## Y15Bi16NiO48 (space group P1)
r²SCAN results
formation energy from the elements: -2.44 eV atom⁻¹

## YCrB$_{4}$ (space group Pbam)
GGA-PBEsol results
formation energy from the elements: -0.72 eV atom⁻¹

## Sc3TeS (space group Pnma)
r²SCAN results
formation energy from the elements: -1.38 eV atom⁻¹

## Ba$_{4}$O$_{3}$ (space group R$\bar{3}$m)
r²SCAN results
formation energy from the elements: -2.32 eV atom⁻¹